Calculated properties

According to r2SCAN, YTl2BiSe4 in P2/m has an E_f of -1.06 eV per atom.
At the PET-OMat-S (machine-learned potential) level, Zn3PI3 in Pm shows a volume per atom of 31.2 Å3/atom.